DFT results

ωB97M-V/C-PCM//B3LYP-D4 predicts that the aqueous cleavage of the Ti-N bond of Ti(OOH)(OH)2-NHTi(OH)3 (a cluster model of titanium nitride in peroxide) by HO2⁻ (keeping its O-O bond) (3 further explicit waters, etchant at 1 mol/L, a path on which the metal first binds the new group) (remark: this method missed its lab check; includes the metal's uptake of water; the metal may hold too few waters; forms with a further bridge, which can be much lower, were left out) has a Gibbs energy of the fourth intermediate relative to the separated reactants (with the bond whole and a new group other than water on the metal, 25 °C) of -124.1 kJ/mol, a Gibbs energy of the fourth transition state relative to the separated reactants (Ti-N breaks, 25 °C) of -90.7 kJ/mol and a Gibbs energy of the product complex relative to the separated reactants (25 °C) of -168.8 kJ/mol.

PBE0-D3(BJ)/SMD//B3LYP-D4 gives the H₃O⁺-assisted cleavage of the Si–N bond of Si(NH₂)F₂-NHSiH₃ (a Si3N4 model cluster) by H₃PO₄ in water (3 further explicit waters, etchant at 1 mol/L, its parts already together, associative path) (remark: this method missed its lab check) a Gibbs energy of the fourth intermediate relative to the separated reactants (adduct, 25 °C) of -71.3 kJ/mol, a Gibbs energy of the fifth transition state relative to the separated reactants (Si-N breaks, 25 °C) of -20.1 kJ/mol and a Gibbs energy of the product complex relative to the separated reactants (25 °C) of -85.9 kJ/mol.

LC-ωPBE-D3(BJ)/SMD//B3LYP-D4 gives the aqueous cleavage of the Si-O bond of SiF3-OSiH3 (a cluster model of SiO2) by H3PO4 (1 further explicit water, etchant at 1 mol/L, associative path) (remark: this method missed its lab check) a Gibbs energy of the fourth intermediate relative to the separated reactants (adduct, 25 °C) of 39.8 kJ/mol, a Gibbs energy of the fifth transition state relative to the separated reactants (Si-O breaks, 25 °C) of 55.3 kJ/mol and a Gibbs energy of the product complex relative to the separated reactants (25 °C) of 39.5 kJ/mol.

PBE0-D3(BJ)/SMD//B3LYP-D4 gives aqueous Si–N cleavage of the Si(NH₂)₃-NH₂ cluster model of SiN_x with water as the reactant and H₃PO₄ as the promoter (3 further explicit waters, etchant at 1 mol/L, associative path) (remark: this method missed its lab check) a Gibbs energy of the fourth intermediate relative to the separated reactants (adduct, 25 °C) of -81.0 kJ/mol.